First-principles data

Q: What does PBEsol + Kubo-Greenwood give for silicon atoms randomly occupying titanium lattice sites in orthorhombic TiSi₂ (titanium disilicide) [Cmcm, no. 63] (mean over directions with stationary atoms, defect-to-lattice-site ratio 3.0:100, or 9% of the titanium positions) (remark: not checked against measurements; many defects may have changed form on relaxing)?
A: The ρ_res is 90.2 μΩ cm and the ratio of residual resistivity ρ_0 to defect content is 30 μΩ cm per % of sites.

Task: estimate the LAK on r²SCAN geometries result for an O atom (bonded to 1 In, 1 Ga and 1 Zn; to 1 In, 1 Ga and 2 Zn without the defect; 1.81 Å from the defect) at interstitial H (charge -1; as a hydroxyl; nearest metals Zn at 2.3 Å, In at 2.6 Å, Zn at 2.9 Å, In at 2.9 Å and Ga at 2.9 Å) in low-density non-crystalline InGaZnO₄ (mass density 5.53 g/cm³) (remark: such values missed their lab check; a learned potential made the glass; metals trap two of the electrons, and in HSE06 such forms are almost never as stable as charge +1).
Answer: C_Q(¹⁷O) -3.77 MHz

Q: What does LAK on r²SCAN geometries give for an In atom (bonded to 6 O; 3.53 Å from the defect) at an O vacancy holding one H (charge -1; as H on metal; the missing O was bonded to 1 In and 2 Ga; nearest metals Ga at 1.5 Å, Ga at 1.7 Å, In at 2.7 Å, Zn at 3.1 Å and In at 3.5 Å) in a-InGaZnO (In:Ga:Zn = 1:3:2) (remark: such values missed their lab check, which had only other elements; a learned potential made the glass; metals trap two of the electrons, and in HSE06 such forms are almost never as stable as charge +1)?
A: The quadrupole coupling constant C_Q of ¹¹⁵In is 97 MHz.

Task: estimate the r²SCAN+rVV10//rev-vdW-DF2 result for OSiO(ads) → SiO(ads) + O(ads) on Si-terminated tetragonal WSi₂(112) (remark: the same calculation in rev-vdW-DF2 missed its lab check; the surface itself rearranges).
Answer: activation barrier relative to the adsorbed reactant 0.98 eV

Q: What does r2SCAN give for the (Oᵢ + Oᵢ) complex in monoclinic zirconium dioxide [P2₁/c, no. 14] (lowest formation energy configuration for each q) (remark: not checked against measurements)?
A: The ΔV_rel (q = +1, E_F = E_V) is 9.6 Å^3 and the relaxation volume ΔV_rel of the +1 charge state, Fermi energy at the conduction band edge is 9.7 Å^3.

Task: estimate the transition-state theory on HSE06-D3(BJ)//r²SCAN+rVV10 result for HfCl4 adsorbed on a full inhibitor layer of HCOOH (bound by HCOOH + OH* → CHO2* + H2O; 4.1 per nm²), less one molecule per cell, on amorphous SiO2 with 4.1 OH per nm² (1.45 nm² cell) (remark: not checked against measurements; one patch of a glass that a learned potential made; the slab has a lower form; with estimated vibrations).
Answer: molecular desorption activation energy from the local Arrhenius slope at 250 °C 1.08 eV, log10 k_des (k_des in s⁻¹) for desorption of the intact molecule at 150 °C 4.9, log10 k_des (k_des in s⁻¹) for desorption of the intact molecule at 250 °C 7.4 and log10 k_des (k_des in s⁻¹) for desorption of the intact molecule at 350 °C 9.1

Q: What does PBE0-D3(BJ) give for the gas-phase reaction SiH3(NHtBu) → SiH3(NH2) + Me2C=CH2 (remark: not checked against measurements)?
A: The H_TS − H_reactants at 298 K, single step is 281.9 kJ/mol and the entropy of activation at 298 K and 1 bar (one step) is 11 J/(mol K).

Task: estimate the optB88-vdW//rev-vdW-DF2 result for H₂* → 2 H* on CO-precovered Ru(0001) (9.8 CO/nm²) (A = 1.02 nm²) (remark: the same calculation in rev-vdW-DF2 missed its lab check on clean surfaces' barriers).
Answer: activation barrier relative to the adsorbed reactant 0.12 eV, activation energy of the reverse reaction from the separately adsorbed products 0.72 eV, apparent activation energy relative to the gas-phase reactant -0.20 eV and transition-state destabilization relative to the clean surface, both energies referenced to the gas (positive = less stable) 0.19 eV

Task: estimate the harmonic transition-state theory on optB88-vdW//rev-vdW-DF2 result for the reaction Ni(CO)4* → Ni(CO)3* + CO* on Al/Ni-terminated NiAl(110) precovered with 2.1 C2H5 per nm² (A = 0.94 nm²) (remark: the same calculation in rev-vdW-DF2 missed its lab check on clean surfaces' barriers; an adsorbed state may be short-lived; no saddle was found on the path; may be too fast, as any rise to the separated fragments isn't counted).
Answer: log10 of the rate constant of the forward reaction in s⁻¹ at 200 °C 12.4, log10 of the rate constant of the forward reaction in s⁻¹ at 300 °C 12.7 and log10 of the rate constant of the forward reaction in s⁻¹ at 400 °C 12.9

Task: estimate the r2SCAN result for the Bᵢ defect in monoclinic hafnia (charge +3, C1 symmetry, local vibrational mode: the 3rd highest of 3, mostly of atoms other than the defect's B) (remark: its lab check passed, but had no case like this; the structure may be metastable in r2SCAN; may lie within the host's longitudinal optical band).
Answer: harmonic vibrational wavenumber 859 cm-1, ω_harm (defect B: ¹¹B → ¹⁰B) 861 cm-1 and harmonic wavenumber after ¹⁶O → ¹⁸O isotopic substitution of one oxygen atom 1.49 Å from the defect's boron 840 cm-1

Task: estimate the PBEsol on rescaled r²SCAN geometries result for (111) cleavage with Bi replacing Cu atoms at the fracture plane in cubic Cu (copper) [Fm3̄m, no. 225] (4.52 Bi atoms/nm² (1 per 4 primitive surface cells), charge-neutral supercell, cleaved between atomic layers 2.06 Å apart) (remark: the same calculation in r2SCAN missed its lab check; the guests by themselves already part the crystal).
Answer: change in relaxed work of separation per Bi atom (bulk-to-surface segregation energy, negative if embrittling) -3.08 eV and relative change in relaxed cleavage energy compared with the pristine crystal -68.3 %

Task: estimate the r²SCAN+rVV10 result for the reaction SiH4(g) → SiH3* + H* (dissociative adsorption) at two bonded surface atoms (bare Si and bare Si) on otherwise H-covered Si(110) (1.25 nm² cell).
Answer: difference in zero-point energy between the transition state and the adsorbed state -0.01 eV, ZPE contribution to the saddle-point energy relative to the separated reactants 0.04 eV, ZPE shift of the initial-state adsorption energy (before reaction) 0.05 eV and zero-point energy correction to the reaction energy from the separated reactants to the product 0.07 eV

Task: estimate the r2SCAN result for an In atom (bonded to 5 O; to 6 O without the defect; 2.17 Å from the defect) at an O vacancy (charge +2; the missing O was bonded to 3 In and 1 Zn; nearest metals In at 2.0 Å, In at 2.2 Å, In at 2.6 Å, Zn at 2.8 Å and Zn at 2.9 Å) in amorphous indium zinc oxide with an atomic In:Zn ratio of 1:3 (remark: not checked against measurements; a learned potential made the glass; includes a lasting rearrangement of the glass; without the cell's charged background, about 0.2 eV higher per unit of positive charge; with the core hole its sign may differ).
Answer: ΔE_B(In 1s, initial state) with respect to the pristine-film In average 0.30 eV and initial-state In 1s core-level binding energy shift relative to the same atom in the defect-free structure 0.41 eV

Q: What does ωB97M-V/SMD//B3LYP-D4 give for the aqueous cleavage of the In-N bond of [In(OH)3-NH2]⁻ (a cluster model of InN in an alkali) by HF with H3O⁺ (1 M pre-complexed etchant, +3 explicit H2O, new metal-ligand bond forms first) (remark: this method missed its lab check; includes the metal's uptake of water; the metal may hold too few waters)?
A: The G_rel of the reactant complex (RC) at 25 °C, with the infinitely separated reactants set to zero is -171.3 kJ/mol, the G(TS1) − G(separated reactants) for In–F formation at 25 °C is -143.2 kJ/mol, the intermediate free energy referenced to the free reactants (bond not yet broken, entering group other than water bonded to the metal, 25 °C) is -177.4 kJ/mol, the G(TS2) − G(separated reactants) for the In–N bond-breaking step at 25 °C is -130.4 kJ/mol and the Gibbs free energy of the product complex relative to the separated reactants at 25 °C is -157.5 kJ/mol.

Task: estimate the r²SCAN-D4//ωB97X-D3(BJ) result for gas-phase negative ion formation via e⁻ + RuI(CO)₄ → Ru(CO)₄⁻ + I (remark: not checked against measurements).
Answer: thermochemical threshold at 0 K -0.14 eV

Task: estimate the PBEsol result for the band of the rock of CH3 bonded to C (mixed with the rock of CH2 bonded to C and N; the 3rd highest in wavenumber of 3 such; 2 modes per cell) at the reacting site after the step N-H* + Hf(NEtMe)4 → N-Hf(NEtMe)3* + HNEtMe on (0001)-oriented β-Si₃N₄ with 6.0 NH₂ and 6.0 NH surface species per nm² (simulation cell of 1.5 nm²) (remark: not checked against measurements; the product may have lower forms).
Answer: out-of-plane IR intensity per cell 1.7 km/mol

Task: estimate the r²SCAN + dilute-defect thermodynamics with r²SCAN vibrations result for the Alᵢ defect in orthorhombic AlZr [Cmcm, no. 63] (interstitial void site, not a split interstitial, lowest-energy configuration found) (remark: not checked against measurements; uses lower magnetic states in which it wasn't relaxed).
Answer: log10 of the equilibrium defect site fraction (per lattice site) at 400 °C, on-stoichiometry -19.5, log10 of the equilibrium defect concentration per lattice site at 400 °C with 0.2 at.% excess Al -15.9 and log10 of the equilibrium defect concentration per lattice site at 400 °C with 0.2 at.% excess Zr -23.2

Q: What does r²SCAN+rVV10 give for one Cr atom on free-standing monolayer h-BN with a single B vacancy (where it lands)?
A: The electrons lost by Cr according to Bader charge analysis is 1.46 e, the m_Hirshfeld(Cr) is 2.80 Bohr magnetons, the N↑ − N↓ is 3 Bohr magnetons and the distance of closest approach between Cr and N atoms is 1.82 angstrom.

Task: estimate the ωB97X-D3(BJ) result for gaseous MoMe (name: methylmolybdenum).
Answer: zero point energy (ZPE) 0.925 eV, lowest normal-mode frequency (harmonic) 514 cm-1 and highest harmonic frequency 3090 cm-1

Q: What does harmonic transition-state theory on optB88-vdW//rev-vdW-DF2 give for the reaction TaH2(Cp)* → TaH2* + (Cp)* on N-terminated ε-TaN(10-11) (remark: the same calculation in rev-vdW-DF2 missed its lab check on barriers; a much lower path may exist; DFT didn't follow the whole path)?
A: The log10 of the rate constant of the forward reaction in s⁻¹ at 200 °C is -3.3, the log10 of the rate constant of the forward reaction in s⁻¹ at 300 °C is -0.4, the log10 of the rate constant of the forward reaction in s⁻¹ at 400 °C is 1.6 and the 300 °C reverse rate constant per site at unit coverages, log10(k/s⁻¹) is 8.9.

Q: What does binary-encounter-Bethe (BEB) theory on Hartree-Fock orbitals with an ωB97M-V threshold give for gaseous Mo(EtCp)(CO)2(NO) (name: dicarbonyl(ethylcyclopentadienyl)(nitrosyl)molybdenum) (remark: not checked against measurements; its ionization threshold is unsure; Hartree-Fock's electronic state may differ from DFT's)?
A: The Maxwell-averaged electron ionisation rate coefficient ⟨σv⟩ at T_e = 2 eV is 1.3e-15 m³/s, the Maxwell-averaged electron ionisation rate coefficient ⟨σv⟩ at T_e = 3 eV is 7.7e-15 m³/s, the Maxwell-averaged electron ionisation rate coefficient ⟨σv⟩ at T_e = 5 eV is 4e-14 m³/s and the Maxwell-averaged electron ionisation rate coefficient ⟨σv⟩ at T_e = 10 eV is 1.9e-13 m³/s.

Task: estimate the r2SCAN result for N on O's site in anatase TiO2 [I41/amd] (in its lowest form at each charge) (remark: not checked against measurements).
Answer: minimum principal component of the elastic dipole tensor, charge state -1, Fermi level at the valence band maximum (positive for expansion) 0.3 eV, intermediate principal double-force moment of the defect (elastic dipole, positive = expansive), charge -1, Fermi level at the top of the valence band 2.5 eV and largest elastic dipole eigenvalue at charge -1, Fermi energy at the valence-band maximum (positive if the lattice expands) 6.1 eV

Task: estimate the HSE06 result for a Si dangling bond (backed by three C) with added NH2 near the interface of SiO2 on the polar faces of 4H-SiC (0.8 Å into the 4H-SiC from interface 1, the Si face, (0001), of 4H-SiC against SiO2) (remark: one site in one model; the passivant also bonds to other atoms).
Answer: total spin magnetisation in charge state 0 0.00 Bohr magnetons

Task: estimate the scalar-relativistic ωB97M-V result for a neutral Si atom interacting with a neutral In atom in vacuum (lowest state identified, atoms colliding head-on, vs. initial relative kinetic energy) (remark: not checked against measurements).
Answer: closest-approach distance at 1 eV 1.931 angstrom, closest-approach distance at 3 eV 1.799 angstrom, closest-approach distance at 10 eV 1.569 angstrom, closest-approach distance at 30 eV 1.305 angstrom, closest-approach distance at 100 eV 1.019 angstrom and closest-approach distance at 300 eV 0.789 angstrom